DFT results

Within PET-OMAD-S (machine-learned potential), Zr2Nb2C3 in R3m (remark: without LO-TO splitting) is found to have an ω_max(Γ) of 641 cm-1.

Au2KPSe4 in I222 (under 3 GPa) was studied in HSE06 (remark: without LO-TO splitting), where its ω_max(Γ) equals 450 cm-1.